## Y4C7 (space group P21/c), C vacancy, site 4e at 0.21 0.12 0.95
r2SCAN with HSE06 band edges results
remark: further charges may be stable
(3+/2+) CTL above the VBM: 0.31 eV
(3+/2+) CTL below the CBM: 0.87 eV

## SrMg3TiN4 (space group I41/a, No. 88), Ti monovacancy (V_Ti)
r2SCAN with HSE06 band edges results
(4+/3+) CTL above the VBM: 0.21 eV
(4+/3+) CTL below the CBM: 3.38 eV
(3+/2+) CTL above the VBM: 1.13 eV
(3+/2+) CTL below the CBM: 2.47 eV
(2+/+) CTL above the VBM: 1.67 eV
(2+/+) CTL below the CBM: 1.93 eV

## C2H6K3O8P (space group P-1, No. 2), (100) facet, H-terminated, with half a layer of O and K beneath, from the bulk band edges
HSE06 results
E_vac − E_CBM: -0.73 eV

## 4H-AlN (space group P63mc), Be on Al's site, site 2b at 1/3 2/3 0.25
r2SCAN with HSE06 band edges results
remark: further charges may be stable
(0/−) CTL above the VBM: 1.44 eV
(0/−) CTL below the CBM: 3.87 eV

## Ag2Al2Te3Se (space group C2), (001) surface, ending in Te over Al, from the bulk band edges
r2SCAN+rVV10 results
E_vac − E_CBM: 3.93 eV

## MgZn2N2 (space group P-3m1, No. 164), Mg monovacancy (V_Mg)
HSE06 results
remark: further charges may be stable
(0/−) CTL above the VBM: 0.01 eV
(0/−) CTL below the CBM: 1.44 eV
(−/2−) CTL above the VBM: 0.06 eV
(−/2−) CTL below the CBM: 1.39 eV

## CuGaSeS (space group I212121, No. 24), N on the S site (N_S)
r2SCAN with HSE06 band edges results
unpaired-spin count for q = 0: 1
unpaired-spin count for q = -1: 0.00

## Ba6GeO2 (space group C2/m, No. 12)
r2SCAN+rVV10 results
energy of exfoliation: 35.0 meV Å⁻²
E_exf per atom: 162 meV/atom
single-layer electronic density of states at the Fermi energy: 0.44 per eV per atom
monolayer WF: 2.78 eV
net magnetic moment of the monolayer: 0.83 μB per formula unit

## beta-Ga2O3, complex formed by S on the O site and H at an interstitial site (S_O–H_i)
r2SCAN results
remark: at or just beyond a band edge in HSE06
(+/−) CTL above the VBM: 3.61 eV

## Cu2HfTe2Se (space group C2/m), Fe on Hf's site
DD-RSH-CAM results
remark: further charges may be stable
(−/2−) CTL above the VBM: 0.17 eV
(−/2−) CTL below the CBM: 0.82 eV

## Zr3Se (space group Pnma, No. 62), dilute Al dopant
r2SCAN results
remark: it replaces Se; with a chemical potential of -3.17 eV for the replaced atom
solution energy relative to the elemental solute: -0.95 eV

## LiCaYBr6 (space group P-31c, No. 163), Y antisite on the Ca site (Y_Ca)
HSE06 results
remark: further charges may be stable
(+/0) CTL above the VBM: 4.53 eV
(+/0) CTL below the CBM: 0.69 eV

## CuAuGa2O4 (space group P-6m2, No. 187), Cu antisite on the Au site (Cu_Au), optimal growth conditions for forming the defect
r2SCAN with HSE06 band edges results
remark: Its formation energy is below zero at every Fermi level, so either the crystal takes up this defect in bulk, or a competing phase that would limit it isn't listed
energy of formation for net charge 0 with the electron chemical potential at the VBM: -0.66 eV

## argutite (GeO2), complex formed by F on the O site and H at an interstitial site (F_O–H_i)
HSE06 results
remark: at or just beyond a band edge in HSE06
(2+/0) CTL above the VBM: 3.83 eV
(2+/0) CTL below the CBM: -0.09 eV

## Sr2Ca2As2O (space group I4/mmm, No. 139), (001) facet, Sr-terminated, with As beneath, from the bulk band edges
r2SCAN+rVV10 results
valence band maximum below the vacuum level: 3.16 eV

## Sc5SbTe5 (space group C2/m, No. 12), (001) facet, terminated by half a layer of Te, with ScTe beneath
r2SCAN+rVV10 results
outward relaxation of surface Te atoms relative to the slab center: 0.06 angstrom

## Cd2Ge2As3P (space group C2, No. 5), As monovacancy (V_As), on the 4c site with fractional coordinates (0.25, 0.26, 0.72)
r2SCAN+rVV10 with HSE06 band edges results
remark: further charges may be stable
(0/−) CTL above the VBM: 0.18 eV
(0/−) CTL below the CBM: 0.64 eV

## Co(OH)2 (space group C2/m, No. 12), (110) facet, OH-terminated, with Co beneath, from the bulk band edges
HSE06 results
valence band maximum below the vacuum level: 5.14 eV

## LaBiSn2O7 (space group Fd-3m, No. 227), randomly mixed alloy
r2SCAN results
remark: The cell didn't keep the structure that is given, since the atoms of one kind of site moved 0.26 Å together, so its values are those of a distorted form
mean La–O bond distance in the given structure: 2.56 angstrom
mean Bi–O bond distance in the given structure: 2.58 angstrom

## PbYb2S4 (space group Pnma, No. 62), (110) facet, terminated by S (out of Pb2S2), with Yb (out of YbS), half a layer of S, S (out of YbS), YbS, Pb2S (out of Pb2S2) and YbS beneath
r2SCAN+rVV10 results
outward relaxation of surface S atoms relative to the slab center: -0.10 angstrom

## BaGaF5 (space group P212121, No. 19), Si on the Ga site (Si_Ga)
r2SCAN with HSE06 band edges results
remark: further charges may be stable
unpaired-spin count for q = +1: 0.00
unpaired-spin count for q = 0: 1

## CaAl2O(BO3)2 (space group R-3c, No. 167), Eu on the Ca site (Eu_Ca)
r2SCAN with HSE06 band edges results
ZPL of the conduction-band-to-defect transition (initial charge state +1): 3.78 eV
E_rel (e⁻ capture at q = +1): 0.95 eV
mean phonon energy ħω for electron capture at q = +1: 85 meV
lower bound on the Huang–Rhys factor S for electron capture in charge state +1: 11.3
classical barrier for electron capture by multiphonon emission at a center of charge +1: 2.09 eV
emission peak energy for radiative electron capture in charge state +1: 2.82 eV

## Mg2Al4Si5O18 (space group Cccm, No. 66), Al antisite on the Si site (Al_Si), 4a position with (x, y, z) = (0, 0, 0.25)
r2SCAN with HSE06 band edges results
remark: further charges may be stable
(0/−) CTL above the VBM: 2.27 eV
(0/−) CTL below the CBM: 4.45 eV

## Sr2Zn2O2SeS (space group P3m1), S vacancy
r2SCAN with HSE06 band edges results
spectral width of the emission at T = 300 K (h⁺ capture, initial q = +1): 0.54 eV

## ScAlCO (space group R-3m, No. 166), (0001) facet, terminated by half a layer of Sc, with O beneath
r2SCAN results
surface energy: 2.67 J/m²

## SmRhZn (space group Pnma), (001) surface, ending in Zn over Rh
r2SCAN results
isotropic part of the surface stress tensor (positive for tension): 1.0 N/m

## ZrO2 (space group Pca21), interstitial Fe
r2SCAN with HSE06 band edges results
remark: further charges may be stable
emission bandwidth at 300 K for electron capture by a center of charge +3: 0.61 eV

## Li2SrGeS4 (space group I-42m, No. 121), Li antisite on the Sr site (Li_Sr)
r2SCAN with HSE06 band edges results
emission bandwidth at 300 K for electron capture by a center of charge 0: 0.45 eV

## sphalerite-type CdSe, Cd monovacancy (V_Cd), optimal growth conditions for forming the defect
r2SCAN+rVV10 with HSE06 band edges results
formation energy for EF in the middle of the band gap: 1.68 eV

## Rb2Hg3S4 (space group Ibam, No. 72)
r2SCAN+rVV10 results
shortest Hg–S distance: 2.36 angstrom
shortest Rb–S distance: 3.38 angstrom

## IrAs3 (space group Im-3), N on As's site, in the growth that favours it most
r2SCAN with HSE06 band edges results
remark: further charges may be stable
formation energy for EF in the middle of the band gap: 3.58 eV

## Ba2Pd2Ga3 (space group C2/m, No. 12), (001) facet, terminated by half a layer of Ga, with Pd beneath
r2SCAN results
work function φ: 3.12 eV